amorphous Si$_{3}$N$_{4}$ with 4.3 NH$_{2}$ and 4.3 NH per 100 Å² of surface, reaction N-H* + SiMe3(NMe2) → N-SiMe3* + HNMe2 (SiMe3(NMe2) = (dimethylamino)trimethylsilane), cell footprint 1.16 nm², gas pressure set to 10 Pa by transition-state theory on HSE06-D3(BJ)//r²SCAN+rVV10 (remark: not checked against measurements; its edge-sharing tetrahedra may be unusually reactive; one patch of a glass that a learned potential made; the slab has a lower form) => activation energy from the local Arrhenius slope for gaseous product desorption at 250 °C 0.42 eV, log10 of the rate coefficient for desorption of the gaseous product in s⁻¹ at 250 °C 12.0
a-SiO$_{2}$ slab with 4.1 surface OH per nm², reaction O-H* + ZrCl4 → O-ZrCl3* + HCl, cell footprint 1.45 nm², gas pressure set to 10 Pa by transition-state theory on rev-vdW-DF2//r²SCAN+rVV10 (remark: not checked against measurements; one patch of a glass that a learned potential made; the slab has a lower form) => activation energy from the local Arrhenius slope for gaseous product desorption at 250 °C 0.32 eV, log10 of the rate coefficient for desorption of the gaseous product in s⁻¹ at 250 °C 12.5
a-HfO$_{2}$ slab with 6.7 surface OH per nm², reaction O-H* + Ta(NMe2)5 → O-Ta(NMe2)4* + HNMe2 (Ta(NMe2)5 = pentakis(dimethylamido)tantalum), cell footprint 1.19 nm², gas pressure set to 10 Pa by transition-state theory on r²SCAN+rVV10 (remark: not checked against measurements; a lower, reacted state exists; an upper limit; one patch of a glass that a learned potential made) => activation energy from the local Arrhenius slope for gaseous product desorption at 250 °C 0.68 eV, log10(ν$_{des}$ / s⁻¹) of the gaseous product at 250 °C 18.6, log10 of the rate coefficient for desorption of the gaseous product in s⁻¹ at 250 °C 12.0